1. low-density a-InGaZnO4 model with ρ = 4.75 g·cm⁻³, Zn atom (bonded to 4 O; 2.44 Å from the defect) at interstitial H (charge -1; as a hydroxyl; nearest metals Zn at 2.4 Å, In at 2.5 Å, Zn at 2.5 Å, Zn at 2.9 Å and Ga at 3.1 Å): LAK on r²SCAN geometries (remark: such values missed their lab check; a learned potential made the glass; metals trap two of the electrons, and in HSE06 such forms are almost never as stable as charge +1; the sign means little, as η is near 1) ⁶⁷Zn NMR quadrupolar coupling parameter C_Q 12.4 MHz